Calculations on Zr incorporated on the Y sublattice (ZrY) in orthorhombic Co2 Ga2 Y1 (space group Cmme, No. 67) (substituted fraction x = 1/6) with GGA-PBEsol yield a mean density of states in a window of roughly ±0.4 eV centred on E_F of 0.754 states/eV per atom.
With GGA-PBEsol, we obtain for rhombohedral Mn2 Pd4 Sb1 Sn1 (space group R-3m, No. 166) a mean density of states in a window of roughly ±0.4 eV centred on E_F of 0.483 states/eV per atom, a DOS spin polarization near E_F of -14.83 % and a largest atomic spin magnetic moment of 3.972 μB.
Calculations on NbPtCu (space group P-6m2) with HSE12s yield a mean density of states in a window of roughly ±0.4 eV centred on E_F of 0.546 states/eV per atom.
Calculations on a neutral La vacancy defect (VLa) (next to 1 As, 2 Bi and 3 Te) in triclinic As1 Bi2 La6 Te3 (space group P-1, No. 2) (36 atoms per supercell) with GGA-PBEsol yield a mean density of states in a window of roughly ±0.4 eV centred on E_F of 0.397 states/eV per atom.
Calculations on a neutral Nb vacancy defect (VNb) in cubic Nb1 Ni2 Sn1 (space group Fm-3m, No. 225) (32 atoms per supercell) with GGA-PBEsol (remark: doubtful) yield a mean density of states in a window of roughly ±0.4 eV centred on E_F of 0.605 states/eV per atom.
Calculations on Sc incorporated on the vanadium sublattice (Sc(V)) in D022 VAl3 (space group I4/mmm, No. 139) (substituted fraction x = 1/9) with MS-PBEl yield a mean density of states in a window of roughly ±0.4 eV centred on E_F of 0.301 states/eV per atom.
Calculations on monoclinic Au1 Cu1 Pd1 Sn4 (space group P2/m, No. 10) with HSE yield a mean density of states in a window of roughly ±0.4 eV centred on E_F of 0.323 states/eV per atom and a Pd2CuSn4–Au2CuSn4 mixing energy (R-3m endmembers as reference) of -1.888 meV atom⁻¹.
With GGA-PBEsol, we obtain for a neutral Cu-on-Zr antisite defect (CuZr) in tetragonal Cu1 Ni1 Zr4 (space group P4/mcc, No. 124) (24 atoms per supercell) a mean density of states in a window of roughly ±0.4 eV centred on E_F of 1.107 states/eV per atom.
With MS-B86bl, we obtain for neutral H at an interstitial site (H(i)) in monoclinic Pd2 Se3 Sn1 Te3 (space group Cm, No. 8) (27 atoms per supercell) a mean density of states in a window of roughly ±0.4 eV centred on E_F of 0.426 states/eV per atom.
Calculations on a neutral Al vacancy defect (VAl) in orthorhombic Ag1 Al1 (space group Pmmn, No. 59) (32 atoms per supercell) with r²SCAN yield a mean density of states in a window of roughly ±0.4 eV centred on E_F of 0.255 states/eV per atom.
With r²SCAN, we obtain for a neutral Pt-on-Rh antisite in RhPtSi (space group F-43m) (48-atom cell) a mean density of states in a window of roughly ±0.4 eV centred on E_F of 0.291 states/eV per atom.
With DFT-LDA, we obtain for a neutral Pd-on-Al antisite defect (PdAl) (12-fold site) in tetragonal Al5 Pd1 Y1 (space group P4/mmm, No. 123) (28 atoms per supercell) a mean density of states in a window of roughly ±0.4 eV centred on E_F of 0.281 states/eV per atom.
Calculations on Mo incorporated on the vanadium sublattice (Mo(V)) in trigonal C1 Nb1 Sn1 V1 (space group P-3m1, No. 164) (substituted fraction x = 1/8) with vdW-DF2 yield a mean density of states in a window of roughly ±0.4 eV centred on E_F of 0.655 states/eV per atom.
Calculations on orthorhombic B4 Fe3 Ni1 (space group Imm2, No. 44) with DFT-LDA yield a mean density of states in a window of roughly ±0.4 eV centred on E_F of 0.624 states/eV per atom, a DOS spin polarization near E_F of -48.47 % and a largest atomic spin magnetic moment of 1.326 μB.
With r2SCAN+SOC, we obtain for tetragonal Al1 In2 Zr3 (space group P4/mmm, No. 123) a mean density of states in a window of roughly ±0.4 eV centred on E_F of 0.629 states/eV per atom.
With r²SCAN, we obtain for orthorhombic Co1 Fe10 Mn2 Ni1 (space group Amm2, No. 38) a mean density of states in a window of roughly ±0.4 eV centred on E_F of 0.899 states/eV per atom, a DOS spin polarization near E_F of -30.51 % and a largest atomic spin magnetic moment of 2.729 μB.
With r²SCAN, we obtain for Y incorporated on the Ca sublattice (YCa) in tetragonal Ca1 Cu2 Sr2 (space group P4/mbm, No. 127) (substituted fraction x = 1/6) a mean density of states in a window of roughly ±0.4 eV centred on E_F of 0.650 states/eV per atom.
Calculations on a neutral Sc vacancy defect (VSc) in tetragonal Sc1 Si1 Zr1 (space group P4/nmm, No. 129) (24 atoms per supercell) with GGA-PBEsol yield a mean density of states in a window of roughly ±0.4 eV centred on E_F of 0.831 states/eV per atom.
Calculations on orthorhombic P1 Sb2 Y3 (space group Fmmm, No. 69) with DFT-LDA yield a mean density of states in a window of roughly ±0.4 eV centred on E_F of 0.140 states/eV per atom.
With HSE, we obtain for Fe substituting for Cu in Cu3AsS4 (space group P-43m) (1 in 12) a mean density of states in a window of roughly ±0.4 eV centred on E_F of 0.103 states/eV per atom, a DOS spin polarization near E_F of -5.90 %, a total spin magnetic moment of the cell of 3.86 μB and a largest atomic spin magnetic moment of 3.491 μB.
Calculations on trigonal Cu2 Pd7 (space group P-31m, No. 162) with HSE yield a mean density of states in a window of roughly ±0.4 eV centred on E_F of 0.827 states/eV per atom, a Hill shear modulus of 37.42 GPa, a polycrystalline Young's modulus (Hill) of 104.4 GPa, a stiffness matrix element C11 of 233.0 GPa, a stiffness matrix element C12 of 141.1 GPa and a stiffness matrix element C13 of 120.8 GPa.
With DFT-LDA, we obtain for Zn incorporated on the Ni sublattice (ZnNi) (site 3 of 3) in orthorhombic Ge1 Mn2 Ni5 (space group Pbam, No. 55) (substituted fraction x = 1/20) a mean density of states in a window of roughly ±0.4 eV centred on E_F of 0.708 states/eV per atom, a DOS spin polarization near E_F of -22.95 %, a total spin magnetic moment of the cell of 36.97 μB and a largest atomic spin magnetic moment of 3.266 μB.
Calculations on rhombohedral Cu3 Pt5 (space group R-3m, No. 166) with r²SCAN yield a mean density of states in a window of roughly ±0.4 eV centred on E_F of 0.692 states/eV per atom.
Calculations on Sc incorporated on the Mo sublattice (ScMo) (site 1 of 2) in delta3-MoN (substituted fraction x = 1/16) with HSE yield a mean density of states in a window of roughly ±0.4 eV centred on E_F of 0.330 states/eV per atom.